Q: What does r2SCAN give for Ru6ZnAl5 (Immm)?
A: The states at the Fermi level is 0.87 per eV per atom.

Task: estimate the HSE06 result for Rb4PdPtAs2 (C2/m).
Answer: sizes of the largest moments within atomic spheres (Pt) 0.27 μB, sizes of the largest moments within atomic spheres (As) 0.12 μB and sizes of the largest moments within atomic spheres (Pd) 0.11 μB

Q: What does r2SCAN give for IrSn2 (Fm-3m, cubic)?
A: The mean Bader charge (Ir) is -1.39 e and the mean Bader charge (Sn) is 0.69 e.

Q: What does r2SCAN give for CaRu4Ge6 (I-42m, tetragonal)?
A: The interband ε2 (0.5 eV) is 66, the interband ε2 (0.75 eV) is 24, the interband ε2 (1 eV) is 16, the interband ε2 (1.25 eV) is 15, the interband ε2 (1.5 eV) is 16 and the interband ε2 (2 eV) is 14.

Q: What does r2SCAN give for CePd2Al2 (P4/nmm, tetragonal)?
A: The reflectance (450 nm) is 48 %, the reflectance (550 nm) is 64 %, the reflectance (633 nm) is 66 % and the reflectance (650 nm) is 66 %.

Q: What does r2SCAN give for Rb2RuF8 (C2/m)?
A: The mean Bader charge (Rb) is 0.94 e, the mean Bader charge (Ru) is 2.55 e and the mean Bader charge (F) is -0.55 e.

Q: What does r2SCAN give for Ti5Al2C3 (R-3m, rhombohedral)?
A: The reflectance (450 nm) is 48 %, the reflectance (550 nm) is 45 %, the reflectance (633 nm) is 46 % and the reflectance (650 nm) is 46 %.

Q: What does r2SCAN shifted to the HSE06 gap give for RbCoRhSe3 (P21/m)?
A: The refractive index at long wavelengths is 2.87, the electronic permittivity is 8.26, the refractive index at 589 nm is 3.46, the birefringence at long wavelengths is 0.625, the birefringence at 589 nm is 1.113 and the onset of direct absorption at 1 per μm is 1.96 eV.